[HSE06@PBE] Rb2KAuO [P4/mmm, #123]: calculated electronic band gap = 1.50 eV
[PBE] MoSe2, ultrathin sheet, two layers, parallel, Se over a hollow: calculated electronic band gap = 1.22 eV